Computed values

FrKNaSb [P-3m1] | TASK | conduction-band effective mass 0.26 mₑ
HfPoSe4 [P2/m] | HSE06 (remark: doubtful) | conduction-band effective mass 0.30 mₑ
Ca3Al3Sn2NbO14 [P321] | PBEsol | conduction-band effective mass 0.51 mₑ
Li2Tl2SiS6 [Cc] | SOGGA | conduction-band effective mass 0.34 mₑ
SiBr4 [C2/c] | r2SCAN+D3(BJ) | conduction-band effective mass 0.73 mₑ
KClF6 [R-3m] | SCAN (remark: doubtful) | conduction-band effective mass 1.99 mₑ
Ga2Al5Sb7 [R3m], under biaxial strain of -1% in the (0001) plane | r2SCAN | conduction-band effective mass 0.12 mₑ
CoAg3C6N6 [P-31m] | LDA | conduction-band effective mass 1.50 mₑ
SnPb2STe2 [P-3m1] | mBEEF | conduction-band effective mass 0.15 mₑ
In3Al3P4As2 [P3m1], under biaxial strain of +1% in the (0001) plane | PBEsol | conduction-band effective mass 0.09 mₑ
GeH3BCl5NSi [P21/m], at 1 GPa | r2SCAN-L | conduction-band effective mass 2.57 mₑ
BaSr2CaS4 [Cmmm], -3% biaxial strain in the (001) plane, other dimensions held | r2SCAN (remark: doubtful) | conduction-band effective mass 0.41 mₑ
B7As3Sb4 [R3], under biaxial strain of -2.4% in the (0001) plane | PBEsol | conduction-band effective mass 0.32 mₑ
Li3ClI2 [Imm2] | TASK | conduction-band effective mass 0.50 mₑ
powellite (CaMoO4), under biaxial strain of +1.6% in the (100) plane | HSE06 | conduction-band effective mass 2.26 mₑ
Hf4N2O5 [I4cm] | WC | conduction-band effective mass 0.81 mₑ
K8NaLi3Sb4 [Imm2] | PBEsol | conduction-band effective mass 0.14 mₑ
15R-ZnS, sheared by +0.75% between the [1-100] and [11-20] axes | r2SCAN | conduction-band effective mass 0.20 mₑ [measured: unstrained ZnS (hexagonal (C6v)): electron mass 0.28 m_e (single crystal)]
WMo2Se6 [P-6m2], under biaxial strain of +1.5% in the (0001) plane | HSE06+D3 | conduction-band effective mass 0.61 mₑ
Ba3ZrTi2O9 [Amm2], at 12 GPa | PBEsol | conduction-band effective mass 0.57 mₑ
Zn2SnSe4 [I-4] | mBJ | conduction-band effective mass 0.23 mₑ
Sr2HfTiO6 [I4/m] | SG4 (remark: doubtful) | conduction-band effective mass 0.73 mₑ
Rb2InBiCl6 [R3] | r2SCAN | conduction-band effective mass 1.07 mₑ
ScGaN2 [P3m1], at 3 GPa | LDA | conduction-band effective mass 0.22 mₑ
MgGa2SnN4 [Pmm2] | AK13 | conduction-band effective mass 0.20 mₑ
Li10Zn4O9 [P42/nmc], under biaxial strain of +1.5% in the (001) plane | PBEsol | conduction-band effective mass 0.49 mₑ
PtS2 [P63mc], on the lattice of PbS2 | MVS | conduction-band effective mass 0.46 mₑ
NaCuMnSe2 [Cm], +1.6% biaxial strain in the (001) plane | PBEsol | conduction-band effective mass 0.17 mₑ
Hf3Zr2SSe9 [P3m1] | r2SCAN+D3(BJ) | conduction-band effective mass 0.53 mₑ
C3H5N3O8 [Cmc21] | LDA (remark: doubtful) | conduction-band effective mass 6.55 mₑ
Ca5Te4Se [C2/m] | PBEsol (remark: doubtful) | conduction-band effective mass 0.34 mₑ
CsInMo2O8 [P-3m1] | PBEsol (remark: doubtful) | conduction-band effective mass 2.95 mₑ